gaseous MnCp(CO)2(NH3), name: amminedicarbonyl(cyclopentadienyl)manganese
functional: ωB97M-V//ωB97X-D3(BJ)
Mn 3d character of the vertically ionized orbital: 78 %
C 2p character of the vertically ionized orbital: 14 %
O 2p character of the vertically ionized orbital: 6 %
RMS radius of the orbital vacated by vertical ionization: 1.4 Å